Computed values

Formula; Space group; Method; Long-wavelength limit of the optical refractive index n_∞; ε_∞; Optical constant n at 589 nm; Long-wavelength birefringence; Birefringence at a wavelength of 589 nm; Photon energy at which the direct absorption coefficient reaches 1 μm⁻¹ [eV]
TiUF7; #4; r2SCAN+U shifted to the HSE06 gap; 1.59; 2.54; 1.71; 0.035; 0.180; 2.37